First-principles data

With r2SCAN+rVV10 on r2SCAN geometries, we obtain for one impact of a neutral 25 eV Cl atom on reconstructed β-Si3N4(0001) surface, free of adsorbates (incident along the normal, on a line that passes 1.78 Å from N 0.8 Å below the top and 0.46 Å from Si 1.9 Å below the top, slab at 0 K) (remark: not checked against measurements; one trajectory, not a mean) a ΔE_final of the relaxed Cl-holding slab and everything that left it, at rest, relative to the untouched slab plus free Cl of -1.81 eV.

Calculations on an O atom (bonded to 3 Ga at 1.84 to 1.98 Å) in amorphous In-Ga-Zn oxide (In:Ga:Zn = 1:4:1) (defect-free, quenched sample 8) with LAK on r2SCAN geometries (remark: such values missed their lab check; a learned potential made the glass) yield a nuclear quadrupole coupling constant C_Q of ¹⁷O of 5.29 MHz.

With r2SCAN on r2SCAN+rVV10 geometries, we obtain for a surface Ge atom (bonded to 3 Ge, and to N of the adsorbate; 0.4 Å below the adsorbate-free surface's top heavy atom) beside the adsorbed product of the step Ta(NMe2)5 → Ta(NMe2)4* + NMe2* on clean Ge(100)-p(2×2) with buckled dimers (coverage 0.78 per nm²) (remark: the product may have lower forms) a Ge Bader charge (ground state) of 0.50 e and a final-state partial charge on Ge from Bader analysis, including the charge of the core hole of 0.28 e.

Calculations on the In knock-on in InGaAs2 (CuAu-ordered zinc blende structure, bonded to 4 As, 144-atom cell at 0 K, kicked about 3° off [100], 56° from pointing at a bonded neighbour, on a line that passes 1.9 Å from the As atom 4.5 Å ahead) with r2SCAN molecular dynamics yield a peak displacement of the struck atom (18.8 eV recoil) of 5.93 Å and a peak displacement of the struck atom (20.6 eV recoil) of 6.24 Å.

Calculations on a Pca2_1 Hf0.5Zr0.5O2(111) ferroelectric capacitor with Pt(111) electrodes under short-circuit boundary conditions (6 cation planes thick, ordered alloy, fcc Pt strained to fit the film, abrupt single-domain model, polarization counted from cubic fluorite, with Ta in place of all the outermost cations and 1/2 O added for each outermost cation at its top interface, polarized away from the top interface) with HSE06 band edges on the r2SCAN+rVV10 line-up (remark: this method missed its lab check; an electrode reconstructed) yield an electron Schottky barrier height with polarization pointing away from the interface of 2.19 eV, an electron Schottky barrier height with polarization pointing toward the interface of 2.77 eV, a hole injection barrier at the electrode from which the polarization points away of 3.53 eV and a hole barrier Φh at the interface with positive bound polarization charge of 2.94 eV.

Calculations on the antipolar Pbca phase of HfO2 with Gd substituted on 6.25% of the cation sites and 1.56% of the O sites vacant for charge compensation (clamped to the polar phase's (001) plane at +3% biaxial strain, in its own lowest orientation, one quasi-random Hf30Gd2O63 cell) with r2SCAN+rVV10 yield an ECN(Gd) of 6.9, an average bond distance of Gd to its bonded neighbors of 2.342 Å, an ECN(Hf) of 6.6, an average bond distance of Hf to its bonded neighbors of 2.147 Å, an ECN(O) of 3.3 and an average bond distance of O to its bonded neighbors of 2.151 Å.

With r2SCAN with HSE06 band edges, we obtain for an interstitial Ag atom (Ag_i) in cubic Sc2O3 (remark: a further charge may be stable; a lower state may be missing; the guest may have taken a host atom's site) a minimum stable charge q_min of -1 e.

With optB86b-vdW on r2SCAN geometries, we obtain for Li solute in MoP [P-6m2, No. 187] (rich limits set by the pure elements or spontaneous vacancies, ignoring other compounds) (remark: the same calculation in r2SCAN missed its lab check; this route is in doubt) an equilibrium activation energy Q for diffusion via Mo vacancies in the Mo-rich limit, measured from its lowest-energy site of 6.02 eV and a Q (V_Mo mechanism, equilibrium, P-rich, from the most stable site) of 4.64 eV.